DFT results

[DFT (r2SCAN)] S1 Se1 Te1 Zn3 in Cc, monoclinic: relative permittivity εr (electronic contribution, averaged over directions) = 6.658, mean long-wavelength refractive index = 2.580
[DFT (r2SCAN)] Pb1 Ta2 in I4/mmm, tetragonal, -3.6% biaxial strain in the (110) plane, other dimensions held: electronic density of states near the Fermi level (within about 0.2 eV) = 0.332 states/eV per atom, mean magnitude of the group velocity on the Fermi surface = 5.628 10⁵ m/s, ΔE vs. the undeformed cell = 68.77 meV/atom, ⟨σ∥⟩ (tension positive) = -17.37 GPa
[PET-OMAD-S (machine-learned potential)] Ga1 Mo1 Nb1 Sc1 in Cmm2, orthorhombic: average volume per atom = 17.1 Å³ per atom
[DFT (r2SCAN)] Nb3 Ta2 W1 in Cmmm, orthorhombic: mass per unit volume = 12.97 g/cm³, mean nearest-neighbour distance = 2.793 Å, cell parameter a = 4.689 Å, unit-cell parameter b = 13.80 Å, c lattice constant = 3.262 Å, mean Nb–neighbor distance (8 nearest neighbors) = 2.841 Å
[hybrid DFT (HSE06)] CrAsS4 in C2/m: net spin moment = 0.47 μB per atom
[hybrid DFT (HSE06)] Mo3 Ta4 in R-3m, rhombohedral (remark: doubtful: it includes the strain energy of another functional's geometry): ΔEf = -0.20 eV atom⁻¹
[PBEsol+D3(BJ)] Al5 As2 Bi1 Se3 in Pmm2, orthorhombic: formation energy referenced to the Pmm2 phases of Al5As3Se3 and Al5Bi3Se3 = 12.76 meV/atom
[hybrid DFT (HSE06)] Ir1 V3 Zr2 in R-3m, rhombohedral: calculated bandgap = 0.00 eV
[MS-PBEl] Mg2 Se1 Te1 in P4/mmm, tetragonal, 1 + 1 superlattice (remark: doubtful): harmonic average of the effective mass of holes over crystal directions = 0.367 m_0
[PET-OMAD-S (machine-learned potential)] Bi2 La3 Se1 in Immm, orthorhombic: VRH shear modulus G = 18.13 GPa, VRH Young's modulus = 48.66 GPa, VRH Poisson's ratio = 0.342, polycrystalline longitudinal elastic wave velocity vl = 3.132 km/s, transverse elastic wave velocity in the polycrystal = 1.534 km/s, ΘD (elastic) = 160.2 K
[r2SCAN+rVV10] As1 Au1 Ge1 in P3m1, trigonal: electronic density of states near the Fermi level (within about 0.2 eV) = 0.421 states/eV per atom, mean magnitude of the group velocity on the Fermi surface = 10.41 10⁵ m/s
[DFT (r2SCAN)] Cd4 S1 Se4 Zn1 in Imm2, orthorhombic, +4.5% shear strain between [100] and [010] (remark: without LO-TO splitting): ω_max(Γ) = 270 cm^-1